{"compound": "hexagonal BN", "system": "boron-silicon pair (B_{N}–Si_{B}), at the measured lattice, charge 0, spin 1/2, about Cs symmetry, nucleus: B with 2 B at 1.61 Å and 1 Si at 1.76 Å, part of the defect and with the most spin", "method": "r²SCAN on HSE06 geometries", "C_Q(¹¹B) [MHz]": 3.24, "spin density integrated over the atom's Voronoi cell [electrons]": 0.488}